At the DFT (r2SCAN) level, a Ga atom (bonded to 4 O; 2.97 Å from the defect) at an O vacancy holding one H (charge -1; as H on metal; the missing O was bonded to 2 In and 2 Zn; nearest metals Zn at 2.1 Å, In at 2.2 Å, In at 2.3 Å, Zn at 2.3 Å and Ga at 3.4 Å) in InGaZnO4 (amorphous, low density, 5.24 g/cm³) (remark: such values missed their lab check; a learned potential made the glass; it may ionize in a larger cell; metals trap two of the electrons, and in HSE06 such forms are almost never as stable as charge +1) shows a nuclear quadrupole coupling constant C_Q of ⁷¹Ga of 15.1 MHz and a quadrupole asymmetry parameter η of 0.70.

At the DFT (r2SCAN) level, a Ga atom (bonded to 4 O; 2.42 Å from the defect) at an O vacancy holding two H (charge 0; as two H on metals; the missing O was bonded to 2 In and 1 Ga; nearest metals In at 1.8 Å, Ga at 1.8 Å, In at 2.3 Å, Ga at 3.1 Å and Ga at 3.2 Å) in non-crystalline In–Ga–Zn oxide with [In]:[Ga]:[Zn] = 1:3:2 (remark: such values missed their lab check; a learned potential made the glass) shows a nuclear quadrupole coupling constant C_Q of ⁷¹Ga of 25.9 MHz and a quadrupole asymmetry parameter η of 0.33.

At the DFT (r2SCAN) level, a Ga atom (bonded to 4 O at 1.80 to 1.85 Å) in amorphous Ga2O3 (defect-free, quenched sample 2) (remark: such values missed their lab check; a learned potential made the glass) shows a nuclear quadrupole coupling constant C_Q of ⁷¹Ga of 19.5 MHz and a quadrupole asymmetry parameter η of 0.85.

At the DFT (r2SCAN) level, a Ga atom (bonded to 4 O; 3.03 Å from the defect) at an O vacancy (charge +2; the missing O was bonded to 2 In and 2 Zn; nearest metals Zn at 1.7 Å, In at 2.6 Å, Ga at 3.0 Å, Zn at 3.1 Å and Zn at 3.2 Å) in non-crystalline In–Ga–Zn oxide with [In]:[Ga]:[Zn] = 1:1:2 (remark: such values missed their lab check; a learned potential made the glass; includes a lasting rearrangement of the glass) shows a nuclear quadrupole coupling constant C_Q of ⁷¹Ga of 12.6 MHz and a quadrupole asymmetry parameter η of 0.66.